When the reaction O-SiCl3* + H2O2 → O-SiCl2(OOH)* + HCl (co-reactant's ligand exchange; following O-H* + SiCl4 → O-SiCl3* + HCl; the grafted Si is bonded to one O of the surface) on α-cristobalite SiO2(101) with a single-silanol density of 4.9 nm⁻² (1.63 nm² cell) is calculated with HSE06-D3(BJ)//r2SCAN+rVV10 with a CCSD(T) cluster correction (remark: r2SCAN+rVV10 missed its lab check on barriers), the intrinsic activation energy (adsorbed state to transition state) is 1.10 eV, the TS energy relative to isolated reactants is 0.51 eV and the reverse barrier height measured from the adsorbed product state is 1.01 eV.

When the etch step H(g) → H (on the site's neighbour Ge), with the surface's Ge-Ge parted (the first reaction of H• near the Ge-Ge back bond of (*Ge)2(*GeBr)GeBr) on (100) germanium with a 2×1 dimer reconstruction and every dimer atom singly Br-terminated (1.28 nm² cell) is calculated with rev-vdW-DF2//r2SCAN+rVV10 (remark: r2SCAN+rVV10 missed its lab check on barriers; a lower path may exist; another bond may react more easily; semilocal DFT tends to lower or remove radicals' barriers; the saddle may be that of another motion), the barrier height ΔE‡ above the adsorbed pre-reaction complex is 0.02 eV, the TS energy relative to isolated reactants is -0.07 eV, the backward barrier is 1.14 eV and the overall barrier height (largest energy of any state relative to any preceding state) is 0.02 eV.